| compound | symmetry | functional | remark | vL (polycrystal) [km s⁻¹] | polycrystalline transverse sound velocity [km s⁻¹] | ΘD (elastic) [K] | measured |
|---|---|---|---|---|---|---|---|
| orthorhombic TiZrNa₂RbCsO₆ | Amm2 | DFT-HSE06 | - | 4.498 | 2.341 | 306.4 | - |
| rhombohedral NiTiSi₄ | R3̄m | DFT-PBEsol | - | 7.723 | 4.391 | 596.8 | - |
| monoclinic GaIn₃P₂Sb₂ | C2 | DFT-PBEsol | - | 4.207 | 2.318 | 253.1 | - |
| monoclinic AlGaIn₃As₂Sb₃ | Cm | MACE-MPA-0+D3(BJ) (machine-learned potential) | - | 3.869 | 1.990 | 214.5 | - |
| Sr3PCl3 | Pm-3m | PET-OMat-S (machine-learned potential) | - | 4.610 | 2.718 | 283.3 | - |
| monoclinic Y₆Sb₃Te₂Se | C2/m | DFT-PBEsol | - | 4.422 | 2.492 | 273.4 | - |
| rhombohedral ZnMgKBO₃Cl₂ | R3 | DFT-PBEsol | - | 4.663 | 2.472 | 298.8 | - |
| cubic NiMo₃ | Pm3̄n | MACE-MPA-0 (machine-learned potential) | - | 6.426 | 3.106 | 424.6 | - |
| orthorhombic Bi₄O₄TeS | Cmmm | DFT-PBEsol | doubtful: it relaxed to a cell whose proportions differ from the given one's by over 8% | 3.707 | 1.883 | 236.6 | - |
| cubic AgLa₅S₈ | F4̄3m | PET-MAD-S 1.6 (machine-learned potential) | - | 3.905 | 1.676 | 181.2 | - |
| monoclinic Ag₂CuAu₃ | C2/m | DFT-PBEsol | - | 3.626 | 1.486 | 198.8 | - |
| rhombohedral BiZnK₂Cs₂P | R3m | DFT-PBEsol | - | 2.383 | 1.299 | 123.7 | - |
| rhombohedral Zn₆Ru₂Cd₃Ca | R3m | DFT-PBEsol | - | 4.377 | 2.222 | 292.6 | - |
| rhombohedral Ni₃CoAgNb | R3m | DFT-PBEsol | - | 6.119 | 3.297 | 475.8 | - |
| cubic CoRuZrSc | F4̄3m | PET-OMat-S (machine-learned potential) | - | 5.487 | 2.855 | 374.1 | - |
| monoclinic Ru₂FeYLa₂Si₆ | C2 | DFT-PBEsol | - | 5.519 | 2.624 | 335.8 | - |
| Hf2ZrGa3Al6 | Fmmm | DFT-HSE06 | - | 5.973 | 3.735 | 473.7 | - |
| cubic SnAuSb | P2₁3 | PET-OMat-S (machine-learned potential) | - | 3.143 | 1.286 | 146.9 | - |
| NaCl-type AgCl | - | PET-OMAD-S (machine-learned potential) | - | 3.297 | 1.163 | 144.6 | longitudinal speed of sound 3.132 km/s (rock salt, 293 K, Hill average of single-crystal constants, ultrasonic pulse), transverse speed of sound 1.206 km/s (rock salt, 300 K, Hill average of single-crystal constants, ultrasonic pulse), Debye temperature 183 K (298 K, calorimetric, room temperature fit) |
| cubic AgAuTiMg | F4̄3m | EAM (force field) | - | 4.103 | 1.624 | 207.6 | - |
| Ti3NbRu | R3m | DFT-PBEsol | - | 5.854 | 2.972 | 396.6 | - |
| cubic CuAgYMg | F4̄3m | PET-OMat-S (machine-learned potential) | - | 3.698 | 1.417 | 176.2 | - |
| monoclinic Au₆Fr₂Se₃S | Cm | DFT-r2SCAN | - | 1.507 | 0.777 | 81.62 | - |
| orthorhombic PtCo | Pmma | DFT-PBEsol | not the ground state | 4.684 | 2.252 | 321.1 | - |